Simulation summary

SbAs3O4F4 in P1 was studied in rVV10, where its electron effective mass equals 1.15 m_e.
Cs₂Cd₂SPo₂ in #12 (+2% uniaxial strain along [001]) was studied in PBEsol, where its lowest optical phonon at the zone centre (negative if imaginary) equals 29.67 cm⁻¹.
CoNi5 in Cmmm was studied in vdW-DF2, where its density of states within about 0.2 eV of the Fermi level equals 1.561 states/eV per atom, its spin polarisation near the Fermi level equals -79.46 % and its largest spin moment on one atom equals 1.739 μB.
Within PET-MAD-S 1.6 (machine-learned potential), B4SbAs3 in P-43m is found to have an energy of mixing from BAs and BSb in the F-43m structure of 46.33 meV/atom.
Within PBEsol, Sc₂SeTe in #166 is found to have a resistivity at 300 K of 55.1 μΩ cm.
Within MS-PBEl, CdSnSe in #156 is found to have a formation energy of -0.15 eV/atom.
SrMgC₂O₆ in #148 (+2% biaxial strain in the (0001) plane) was studied in r2SCAN+D3(BJ), where its static dielectric constant equals 9.2.
Within PBEsol, WRu₄Al₃ in #139 is found to have an elastic constant C33 of 424.8 GPa, an elastic constant C44 of 124.4 GPa, a Poisson's ratio (Hill average) of 0.279, a longitudinal speed of sound in a polycrystal of 6.444 km/s, a transverse speed of sound in a polycrystal of 3.570 km/s and an elastic Debye temperature of 496.7 K.
Within SevenNet-l3i5 (machine-learned potential), Ru2Al3 in I4/mmm is found to have a volume of 13.8 Å³/atom.
Nowotny–Juza LiCdP was studied in PBEsol, where its volume equals 18.4 Å³/atom.
Ba₁₀CaLa in #139 was studied in r2SCAN, where its density equals 3.580 g/cm³, its mean distance to the nearest neighbour equals 4.226 Å, its lattice constant a equals 6.895 Å, its lattice constant c equals 30.29 Å, its mean distance from Ca to its 8 nearest neighbours equals 4.111 Å and its mean distance from La to its 8 nearest neighbours equals 4.111 Å.
Experimentally, MgSe (zinc blende, F-43m) has a band gap of 4.05 eV (300 K). wurtzite MgSe in P63mc was studied in TASK, where its computed smallest direct gap equals 5.063 eV.
Within r2SCAN, YScCO in P63mc is found to have a volume of 15.4 Å³/atom.
Within r2SCAN+D3(BJ), HfPtS₂Se₂ in #164 (remark: without LO-TO splitting) is found to have a highest zone-center phonon of 324 cm-1.
CrB₃ in #166 was studied in r2SCAN, where its volume equals 7.9 Å³/atom.
Within MACE-MPA-0 (machine-learned potential), TiTaNbRu3 in P4mm is found to have a shear modulus (Hill average) of 64.14 GPa, a Young's modulus (Hill average) of 174.1 GPa, an elastic constant C11 of 329.6 GPa, an elastic constant C12 of 116.4 GPa, an elastic constant C13 of 151.1 GPa and an elastic constant C33 of 328.9 GPa.